Task: estimate the r2SCAN+rVV10 result for the ligand transfer Cl* + Hdmae → dmae* + HCl (dmae = 2-dimethylaminoethoxide), which hands dmae to a top Cu atom (originally bonded to 3 Cl) on (110) CuCl surface (1.60 nm² surface cell) (remark: the saddle may be that of another motion; the whole slab distorted, so it may not be the real surface).
Answer: q$_{TS}$(Cl) of the reacting atom (Bader) -0.30 e, q$_{TS}$(H) of the reacting atom (Bader) 0.35 e, q$_{TS}$(O) of the reacting atom (Bader) -1.17 e and q$_{TS}$(N) of the reacting atom (Bader) -1.03 e